DFT results

Tricarbonyl(cycloheptatriene)molybdenum adsorbed on a full inhibitor layer of aniline (bound by aniline → C6H6N* + ½ H2; 2.6 per nm²) on clean (110) facet of Mo (1.54 nm² of surface per supercell) was studied in r²SCAN+rVV10, where its closest O···H contact, O of the molecule to H of an inhibitor equals 2.37 Å, its Mo height of the precursor above the pristine layer's top heavy atom equals 3.9 Å and its net Bader charge of the adsorbed molecule equals -0.07 e.

(cyclopentadienyl)trimethoxohafnium adsorbed on a full inhibitor layer of aniline (bound by aniline → C6H6N* + ½ H2; 2.0 per nm²) on bare W(110) (1.48 nm² cell) was studied in r²SCAN+rVV10, where its closest O···H contact, O of the molecule to H of an inhibitor equals 2.15 Å, its Hf height of the precursor above the pristine layer's top heavy atom equals 2.3 Å and its net Bader charge of the adsorbed molecule equals -0.06 e.

Tricarbonyl(trimethylenemethane)ruthenium adsorbed on a full inhibitor layer of pivalic acid (bound by tBuCOOH → C5H9O2* + ½ H2; 3.8 per nm²) on clean (0001) facet of Ru (1.57 nm² of surface per supercell) was studied in r²SCAN+rVV10, where its closest O···H contact, O of the molecule to H of an inhibitor equals 2.54 Å, its Ru height of the precursor above the pristine layer's top heavy atom equals 2.3 Å and its net Bader charge of the adsorbed molecule equals -0.02 e.

Tricarbonyl(trimethylenemethane)ruthenium adsorbed on a full inhibitor layer of hexanethiol (bound by HexSH → C6H13S* + ½ H2; 6.1 per nm²) on clean (111) facet of Cu (1.48 nm² of surface per supercell) was studied in r²SCAN+rVV10, where its closest O···H contact, O of the molecule to H of an inhibitor equals 2.71 Å, its Ru height of the precursor above the pristine layer's top heavy atom equals 4.0 Å and its net Bader charge of the adsorbed molecule equals -0.01 e.